First-principles data

| compound | system | theory | remark | result |
|---|---|---|---|---|
| LaF3(0001) | ligand transfer F* + Zn(CH3)2 → CH3* + ZnF(CH3), which hands CH3 to a top La atom (originally bonded to 9 F), in-plane supercell area: 1.33 nm2 | HSE06-D3(BJ)//r2SCAN+rVV10 | not checked against measurements; the ligand ends on another atom | ΔEr from isolated reactants to desorbed products 1.81 eV; E_des(product) 0.95 eV |
| detachment of the CCHCHCHCH ring from Ir(cyclo[CCHCHCHCH])(CH2CHCHCH2)* on Ir(100), with the ring and Ir(CH2CHCHCH2) both remaining adsorbed | - | rev-vdW-DF2 | this method puts whole depositions too far uphill; an adsorbate's ring lies on the surface, and has nearly left its metal | reaction energy E_rxn, non-interacting separate adsorbates 0.39 eV |
| SiF2CH3* dissociating to CH3* + SiF2* on Si/Ti-terminated C54 TiSi2(131) in the a < b < c axis convention | - | optB88-vdW//rev-vdW-DF2 | not checked against measurements | reaction energy E_rxn, non-interacting separate adsorbates 0.25 eV |
| elementary step AlClF* + * → AlF* + Cl* on Ni2Al3(10-11) with Al termination | - | RPBE//rev-vdW-DF2 | this method puts whole depositions too far uphill | reaction energy E_rxn, non-interacting separate adsorbates -0.51 eV |